Calculated properties

compound; system; theory; remark; result
magnesium-doped Hf0.5Zr0.5O2 in the polar Pca2_1 phase, Mg on 6.25% of cation sites with compensating V_O on 3.12% of O sites; (001) film at 0% biaxial strain, one quasi-random Hf15Zr15Mg2O62 cell, lowest unconstrained path found for polarization reversal in 32 formula units; DFT (LDA); not checked against measurements; switching barrier 22.4 meV per formula unit
cation-codoped polar orthorhombic ZrO2 containing Sc (12.5% of cation sites) and Mo (6.25% of cation sites); stress-free, one quasi-random Zr26Sc4Mo2O64 cell, lowest unconstrained path found for polarization reversal in 32 formula units; DFT-r2SCAN; not checked against measurements; switching barrier 10.6 meV per formula unit
polar orthorhombic (Pca21) Hf0.5Zr0.5O2 with Sn on 6.25% of the cation sites; (001) film at -2% biaxial strain, one quasi-random Hf15Zr15Sn2O64 cell, uniform polarization reversal with oxygen crossing the cation planes, through Pbcm; HSE06 on r2SCAN+rVV10 geometries; not checked against measurements; switching barrier 166.2 meV per formula unit
o-HfO2 (Pca2₁, polar) with 3.12% of O sites vacant and uncompensated; (001) film at +2% biaxial strain, Hf32O62 cell, uniform polarization reversal with the polar and spacer layers swapping roles; DFT (LDA); not checked against measurements; "switching barrier 41.6 meV per formula unit; energy of the reversed state relative to the start, with the dopants left in place 15.8 meV per formula unit; spontaneous polarization (half the charge switched along c) 52.3 μC/cm²"
cation-codoped polar orthorhombic ZrO2 containing Y (6.25% of cation sites) and Mo (3.12% of cation sites); stress-free, one quasi-random Zr29Y2MoO64 cell, lowest unconstrained path found for polarization reversal in 32 formula units; DFT (LDA); not checked against measurements; switching barrier 21.7 meV per formula unit
Ca-Si co-doped wurtzite AlN with 16.7% Ca and 16.7% Si on the cation sites; (0001) film at -2% biaxial strain, one quasi-random Al32Ca8Si8N48 cell, uniform polarization reversal through the layered hexagonal structure; DFT (LDA); not checked against measurements; "switching barrier 562.0 meV per formula unit; energy of the reversed state relative to the start, with the dopants left in place -10.5 meV per formula unit; spontaneous polarization (half the charge switched along c) 138.5 μC/cm²"
neodymium-doped ZrO2 in the polar Pca2_1 phase, Nd on 6.25% of cation sites with compensating V_O on 1.56% of O sites; (001) film at 0% biaxial strain, one quasi-random Zr30Nd2O63 cell, uniform polarization reversal through the tetragonal structure; HSE06 on r2SCAN+rVV10 geometries; not checked against measurements; switching barrier 37.4 meV per formula unit
cation-codoped polar orthorhombic HfO2 containing Y (12.5% of cation sites) and Mo (6.25% of cation sites); stress-free, one quasi-random Hf26Y4Mo2O64 cell, lowest unconstrained path found for polarization reversal in 32 formula units; DFT-r2SCAN; "not checked against measurements; the saddle is unconfirmed; its saddle is one of uniform reversal"; switching barrier 24.6 meV per formula unit